First-principles data

thermal ALD of WSi2 on Si-terminated tetragonal WSi2(112) from WOCl4, then SiH3Cl, doses: 10 Pa for 2 s then 100 Pa for 10 s, with 5 s purges by a mean-field microkinetic model on rev-vdW-DF2 (worse than guessing on published processes) (remark: this model missed its lab check; some by-products' volatility is assumed; saturation is unsure, as dense layers rebuild the surface; no growth of WSi2, with solid SiO2 favoured; that may be false, as this functional puts deposition too far uphill; not yet steady) => net growth per cycle (GPC) of Si at 200 °C 0.00 atoms/nm², net growth per cycle (GPC) of W at 200 °C 0.00 atoms/nm², net growth per cycle (GPC) of Si at 400 °C 0.0065 atoms/nm², net growth per cycle (GPC) of W at 400 °C 0.00 atoms/nm²
clean NiAl(110) surface after uptake of 8.7 S atoms/nm², periodic surface cell, 0.92 nm² in area by r2SCAN+rVV10 (remark: a rebuilt layer, which a real surface needn't reach; from a provisional projection) => average ICOHP of the intact Al–Ni back bonds before surface modification (lifted surface Al bonded to 3 added S) -1.63 eV, mean ICOHP per surviving Al–Ni back bond on the modified surface (lifted surface Al bonded to 3 of the added S atoms) -1.06 eV